Simulation summary

[DFT-HSE06] NaBa4CuC2O10 in #121, P = 3 GPa: theoretical minimum direct band gap = 3.597 eV
[optB86b-vdW] ordered AlP0.5As0.5 in #156, keeping the Ga2PAs lattice: theoretical minimum direct band gap = 1.888 eV
[DFT-HSE06] ScAg2GaS4 in #82: theoretical minimum direct band gap = 3.113 eV
[DFT-HSE06] ordered In0.4Al0.6As0.6P0.4 in #160, under biaxial strain of +0.5% in the (0001) plane: theoretical minimum direct band gap = 2.149 eV